First-principles data

GGA-PBEsol run on EuAg4In8 in C2/m, Au substituting for Ag, 1 in 8 finished: unit cell dimension a = 11.46 angstrom, cell length b = 9.923 angstrom, lattice constant c = 5.796 angstrom, ⟨d_NN⟩ (dopant site, 10-fold coordination) = 2.952 angstrom, volumetric strain based on volume per atom = 0.034 %
r²SCAN run on Ni6InSn in P4/mmm finished: electronic DOS in a window of about ±0.4 eV centered on the Fermi energy = 0.700 states/eV per atom, spin polarization near E_F = -41.83 %, max. atomic spin moment m_s = 0.305 Bohr magnetons
evGW0@r2SCAN run on CsRbCd2P2 in P-3m1, neutral Cs-on-Rb antisite, 24-atom cell finished: theoretical largest energy gap near the Fermi level = 0.830 eV, theoretical E_LUMO − E_HOMO = 0.830 eV
HSE06 run on Cu2GeSe3 in Cmc21, (100) surface, 17.5 Å film finished: theoretical direct gap E_g,dir = 1.208 eV [observed: bulk Cu2GeSe3 (Imm2): band gap 0.78 eV (direct)]